## Li2GeSe3 in Cmc2_1, start: r²SCAN
GW (G0W0@r2SCAN) results
calculated bandgap energy: 3.14 eV

## Ca27SiC26Se9 in P3m1
B3LYP results
calculated band gap with SOC: 2.26 eV
mass per unit volume: 2.83 g cm⁻³
energy above the lowest-energy combination of other phases: 91 meV atom⁻¹

## DyZnAsO in P4/nmm
HSE results
volume per atom: 17.2 A^3/atom

## barium protactinium antimonide Ba2PaSb3 in C2/m
DD-r2SCANH with spin-orbit coupling results
offset of the lowest direct gap above the band gap computed with DD-r²SCANH: 0.10 eV

## magnesium cadmium sulfide MgCdS2 in P4/mmm
HSE results
calculated bandgap energy: 1.23 eV

## Al2Ag2SeS3 in C2, (001) surface
band alignment (HSE06, as a correction to r2SCAN+rVV10) results
remark: from the mean of two faces 0.4 eV apart
limiting carrier injection barrier from rutile TiO2 (HSE06): -1.69 eV
hole barrier height from rutile TiO2 (HSE06): -1.69 eV
electron barrier height Φ_e from rutile-phase TiO2 at the lowest-energy face calculated with HSE06: 1.26 eV

## CaAu3Al7 in R-3c, (10-10) surface
r²SCAN results
surface energy γ: 1.23 J/m^2

## Y2Te2Se in R-3m
HSE06+D3 results
calculated smallest direct band-gap energy E_g,dir: 1.72 eV
calculated band gap with SOC: 0.82 eV
mass per unit volume: 5.71 g cm⁻³
energy above the lowest-energy combination of other phases: 137 meV atom⁻¹

## SrCu2B2O6 in I-42m
r²SCAN results
maximum on-site magnetic moment: 0.65 μB
magnetic polarization J: 0.00 T
ferromagnetic stabilization energy relative to the lowest competing magnetic order: -16 meV per magnetic atom

## V3O7 in Pmmn
r²SCAN results
G: 39 GPa
Young's modulus E: 96 GPa

## rubidium rhodium germanide RbRh4Ge3 in P4/mmm
r2SCAN+rVV10 results
ΔE_f: -0.43 eV atom⁻¹

## Ba3MoN4 in Pbca
HSE results
calculated smallest direct band-gap energy E_g,dir: 2.80 eV

## BeBa2S2F2 in Ibam
HSE results
calculated smallest direct band-gap energy E_g,dir: 4.60 eV

## Er-Os-Ir compound Er2Os3Ir in P6_3/mmc
r²SCAN results
ΔE_f: -0.55 eV atom⁻¹

## SrCN2 in Pa-3
r2SCAN+rVV10 results
G: 24 GPa
Young's modulus E: 63 GPa

## Li2PdAl in F-43m, (100) surface
r²SCAN results
surface energy γ: 1.09 J/m^2

## magnesium tungsten oxide Mg3WO6 in R-3, Cl_i center
r2SCAN, against HSE06's band edges results
donor ionization energy: 2.27 eV
deepest defect energy level (above the VBM or below the CBM, whichever is closer): 2.27 eV
acceptor transition level relative to the valence band maximum: 2.53 eV

## Gd2S3-type Sc2O3 in Pnma
derived from HSE06, and from the study of doping limits (r2SCAN, against HSE06's band edges) results
energy span from the hole-doping limit to the electron-doping limit: 3.71 eV

## CsSb4O6I in P6/mmm
r²SCAN results
net magnetic moment μ: 0.00 Bohr magnetons per atom

## KSi2Se4 in C2/m
r2SCAN+rVV10 results
mass per unit volume: 3.26 g cm⁻³
energy above the lowest-energy combination of other phases: 102 meV atom⁻¹
cohesive energy: 3.72 eV atom⁻¹

## lithium bismuth sulfide LiBi4S7 in P-3m1
r2SCAN+rVV10 results
remark: the magnetic order is undecided
net magnetic moment μ: 0.03 Bohr magnetons per atom

## La2O7C2 in P4_2/m
r2SCAN+rVV10 results
mass per unit volume: 3.51 g cm⁻³
energy above the lowest-energy combination of other phases: 134 meV atom⁻¹
cohesive energy: 6.53 eV atom⁻¹

## Ga2HgS3Cl2 in Amm2
r2SCAN+rVV10 results
ΔE_f: -0.87 eV atom⁻¹

## half-Heusler TiIrSb in F-43m
r²SCAN results
volume per atom: 19.3 A^3/atom